Task: estimate the r²SCAN result for MgWSe4 (P2/c, No. 13).
Answer: cell volume per atom 23.7 Å³/atom

Q: What does r²SCAN give for Cd3Be2Se2Te3 (R3m, No. 160)?
A: The lowest ω_opt(Γ) (< 0 if imaginary) is 20.71 1/cm.

Task: estimate the PBEsol result for Ag2VPO6 (C2/m) (-2% biaxial strain in the (010) plane).
Answer: lowest ω_opt(Γ) (< 0 if imaginary) 13.15 1/cm, average electronic part of the relative permittivity 5.576 and long-wavelength index of refraction (isotropic average) 2.361

Task: estimate the HSE12 result for CaPb3F8 (Pm-3m, No. 221).
Answer: computed band gap 6.14 eV